DFT results

According to r²SCAN+rVV10, beta-Cu2V2O7 (C2/c) (remark: not the ground state) has a formation enthalpy of -1.90 eV per atom.
At the optB88-vdW level, BaAgBiS3 (P21/m) (remark: doubtful: it includes the strain energy of another functional's geometry) shows a formation enthalpy of -1.06 eV per atom.
According to PET-OMat-S (machine-learned potential), HfTiMoNi (P4mm) has a formation enthalpy of -0.26 eV per atom.
According to GGA-PBEsol, V5MoMn4 (P4/mmm) has a formation enthalpy of -0.25 eV per atom.
At the LDA level, Pt4SnGe3Se4 (P1) (remark: doubtful: it includes the strain energy of another functional's geometry) shows a formation enthalpy of -0.54 eV per atom.
According to AM05, BaSr3O4 (Amm2) has a formation enthalpy of -2.66 eV per atom.
At the GGA-PBEsol level, Zr2VCo3 (P63/mmc) shows a formation enthalpy of -0.36 eV per atom.
According to PET-MAD-S 1.6 (machine-learned potential), Pb8Se3S5 (P2/m) has a formation enthalpy of -0.69 eV per atom.